First-principles data

* MgGa2SiAs4 (space group I-42m): r2SCAN mean Bader basin volume (Mg) 7.0 Å³, mean Bader basin volume (Ga) 17.0 Å³, mean Bader basin volume (Si) 13.3 Å³, mean Bader basin volume (As) 32.7 Å³
* Zr₆Sb₂P (space group P-62m): r2SCAN energy of formation -0.91 eV per atom
* Ti₂RhGa₂ (space group P4/mbm): r2SCAN wavelength (dip in reflectance) 720 nm, reflectance (dip in reflectance) 51 %
* CoAsO4 (space group C2/m): r2SCAN+U+rVV10 energy of formation -1.25 eV per atom
* LaGaSe₂ (space group Pm): r2SCAN+rVV10 electron mass (at 3° from a) 0.36 m_e, electron mass (along b) 0.49 m_e, electron mass (at 3° from the normal to the ab plane) 1.4 m_e
* Ba2Be2UO6 (space group R-3m): r2SCAN+U shifted to the HSE06 gap calculated onset above band gap 0.27 eV, onset of direct absorption at 10 per μm 6.30 eV, direct absorption at 589 nm 0.00 per μm, efficiency of an ideal solar cell 0.5 μm thick by direct absorption 4.1 %
* Ta4Nb3Pt (space group P4/mmm): r2SCAN permittivity at 633 nm (ε1) -5.6, permittivity at 633 nm (ε2) 27
* BaAuIn₆ (space group P4/mmm): r2SCAN absorption of a small sphere in water (400 to 700 nm) 12 μm²/μm³, absorption of a small sphere in water (700 to 1350 nm) 4.9 μm²/μm³